We ran r2SCAN + SOC on TlPb$_{2}$TaO$_{6}$ (C2/m) and found that its valence spin splitting is 0.00 meV, its valence spin splitting coefficient α is 0.00 eV Å, its conduction spin splitting is 0.00 meV and its conduction spin splitting coefficient α is 0.00 eV Å. We ran r2SCAN + SOC on Cs2KInBi2 (Ibam) and found that its valence spin splitting is 0.00 meV, its valence spin splitting coefficient α is 0.00 eV Å, its conduction spin splitting is 0.00 meV and its conduction spin splitting coefficient α is 0.00 eV Å. When Li$_{2}$BiS$_{3}$ (P$\bar{1}$) is calculated with r2SCAN + SOC, the valence spin splitting is 0.00 meV, the valence spin splitting coefficient α is 0.00 eV Å, the conduction spin splitting is 0.00 meV and the conduction spin splitting coefficient α is 0.00 eV Å. When YbHAt (P4/nmm) is calculated with r2SCAN + SOC, the valence spin splitting is 0.00 meV, the valence spin splitting coefficient α is 0.00 eV Å, the conduction spin splitting is 0.00 meV and the conduction spin splitting coefficient α is 0.00 eV Å.